Computed values

* hydrogenated amorphous silicon carbon nitride (SiCN:H) with 39 at.% H (model composition Si36N22C28H54), one H2O molecule, deepest energy well in a single cell, centered 2.33 Å from the closest atom of the undisturbed matrix, with a closest contact of 1.98 Å between H and N: r2SCAN+rVV10 (remark: not checked against measurements; the glass is a bond-switching model; for the intact gas, which may also react with the glass) solution energy (from the free gas, negative if bound) -0.58 eV, zero-point correction to the solution energy 0.07 eV
* Ag, vacancy-mediated ruthenium diffusion on the silver sublattice, path: the lowest for long-range travel: r2SCAN (remark: a rival form or path lies close; the same calculation in PBEsol missed its lab check) lowest principal value of the saddle's elastic dipole less the ground state's orientation average (positive if it expands the crystal) -0.2 eV, middle principal value of the saddle's elastic dipole less the ground state's orientation average (positive if it expands the crystal) 0.2 eV, highest principal value of the saddle's elastic dipole less the ground state's orientation average (positive if it expands the crystal) 6.9 eV
* Cu(110) slab with a single Ge-for-Cu substitution at 1.2 Å depth: r2SCAN+rVV10 on rescaled rev-vdW-DF2 geometries (remark: the same calculation in rev-vdW-DF2 missed its lab check on pure metals) substitution energy (Ge taken from solid Ge, Cu returned to solid Cu) -0.25 eV, segregation energy (from the like site 3.7 Å deep, negative if this site is favored) -0.28 eV
* amorphous InGaZnO4 (cooled at 270 K/ps), In atom (bonded to 5 O; to 6 O without the defect; 3.61 Å from the defect) at interstitial H (charge -1; as a hydroxyl; nearest metals Ga at 2.3 Å, Ga at 2.8 Å, In at 3.3 Å, In at 3.3 Å and In at 3.6 Å): r2SCAN (remark: such values missed their lab check, which had only other elements; a learned potential made the glass; metals trap two of the electrons, and in HSE06 such forms are almost never as stable as charge +1) quadrupole coupling C_Q of ¹¹⁵In 228 MHz, field-gradient asymmetry η 0.25